Simulation summary

When the La_Sr defect in SrPd2Al [No. 166] (sublattice concentration 1/8) is calculated with HISS, the density of electronic states g(E) within roughly 0.4 eV on either side of the Fermi level is 0.376 states/eV per atom.